Computed values

[DFT (LDA)] Ba2AuTe2F2 in P-4m2, neutral F vacancy (V(F)) (site 2 of 2), 28-atom simulation cell: density of electronic states g(E) within roughly 0.4 eV on either side of the Fermi level = 0.431 states/eV per atom
[DFT-PBEsol] In3Al3As4Sb2 in C222, neutral In vacancy (next to 2 As and 2 Sb), 24-atom cell: average outward breathing displacement of the defect's nearest neighbours = -0.403 Å, maximum atomic displacement in the host lattice = 0.603 Å